Computed values

With r²SCAN, we obtain for Cl8KRb2Sn2 [#2] a volume per atom of 40.9 Å³ per atom. With PBEsol, we obtain for tetragonal In$_2$Ga$_2$AlAs$_5$ [I$\bar{4}$m2, #119] a volume per atom of 24.8 Å³ per atom. Calculations on ZrTiAg [Cm] with EAM (force field) yield a volume per atom of 19.6 Å³ per atom. With PBEsol, we obtain for Fe2PdMn5Co [Cm] (remark: doubtful) a volume per atom of 11.1 Å³ per atom.